monoclinic ZrO2 (P21/c), N on O's site, charge 0, spin 1/2, on the O site with 3 Zr at a mean 2.09 Å, about C1 symmetry, nucleus: Zr with 6 O at 2.07 to 2.28 Å and 1 N at 2.12 Å, 2.12 Å from the atom with the most spin; r2SCAN on HSE06 geometries (remark: this charge is never the stable one; the isotropic part is numerically unsure by about 3 MHz; the isotropic part lacks core polarization; in a test radical the isotropic part was over 25% off the all-electron value); isotropic component of the ⁹¹Zr hyperfine tensor: 14.0 MHz